Simulation summary

β-Si$_{3}$N$_{4}$(0001) with 6.0 × 10¹⁴ F/cm² and 6.0 × 10¹⁴ NH/cm², etch step (*N)SiF3 + HF(g) + HF(g) → *NH + HF(g) + SiF4(g) (HF breaking the last Si-N back bond, with a second HF as the proton's relay; once the site has reacted with 2 HF), 1.50 nm² cell
functional: transition-state theory on rev-vdW-DF2//r²SCAN+rVV10
remark: r2SCAN+rVV10 missed its lab check on barriers
common logarithm of the rate coefficient in s⁻¹ for crossing the barrier from the adsorbed state at 25 °C: -7.1
common logarithm of the rate coefficient in s⁻¹ for crossing the barrier from the adsorbed state at 250 °C: 0.5
common logarithm of the rate coefficient in s⁻¹ for crossing the barrier from the adsorbed state at 600 °C: 4.4